Simulation summary

ordered Sb2S1.5Se1.5, 2D form, +4% biaxial strain in its plane | PBEsol | hole conductivity effective mass (directional harmonic mean) 0.402 mₑ | strain energy per atom 12.61 meV per atom | mean normal membrane stress (tension positive) 1.315 N/m
Ga2SnI6 (space group R3) | SevenNet-0+D3(BJ) (machine-learned potential) | enthalpy of formation -0.81 eV per atom
SrLaCu2In12 (space group I4/mmm) | PET-OMAD-S (machine-learned potential) | volume 24.9 Å3/atom
SnGeSSe (space group Pm), +2.25% shear strain between [100] and [001] | HLE16 | hole conductivity effective mass (directional harmonic mean) 0.829 mₑ
BeHg3Se3Te (space group Amm2) | r2SCAN | enthalpy of formation -0.26 eV per atom
CuPtNi2Al2 (space group Amm2) | LDA | calculated energy gap 0.00 eV
Rb2LiAlH6 (space group Fm-3m) | r2SCAN | hole conductivity effective mass (directional harmonic mean) 0.723 mₑ | G_Hill 19.47 GPa | Young's modulus E in the Hill approximation 48.08 GPa | Poisson's ratio ν_H in the Hill approximation 0.234 | longitudinal wave speed c_L in a polycrystal 4.589 km/s
Li4MnTe4 (space group I-42m) | r2SCAN | single-crystal elastic constant C44 0.95 GPa | maximum site-projected spin moment 3.784 μ_B
Mg3Pt3Cu2 (space group Immm) | r2SCAN | near-Fermi-level density of states (DOS, window half-width ≈ 0.2 eV) 0.353 states/eV per atom
PbSnS2 (space group Amm2) | r2SCAN | hole conductivity effective mass (directional harmonic mean) 0.213 mₑ
WNi2 (space group I4/mmm), on the lattice of NbNi2 | MS-PBEl | near-Fermi-level density of states (DOS, window half-width ≈ 0.2 eV) 0.566 states/eV per atom | ⟨v_F⟩ 1.783 10⁵ m/s
Nb3Ru5Ir4 (space group Pmmm) | MACE-MPA-0 (machine-learned potential) | compression modulus 309 GPa
Nb2Co2GeSi (space group Pmc21), at 4 GPa | PBEsol | near-Fermi-level density of states (DOS, window half-width ≈ 0.4 eV) 0.557 states/eV per atom
CsKTeF6 (space group P312) | AK13 | median energy of optical transitions 9.245 eV
ZrMnNi6 (space group P4/mmm) | MACE-MPA-0 (machine-learned potential) | frequency of the lowest Γ-point optical mode (negative values denote imaginary frequencies) 126.3 cm⁻¹
Cs4AuH3 (space group Fmmm), Fmmm order | HSE06 | volume 38.2 Å3/atom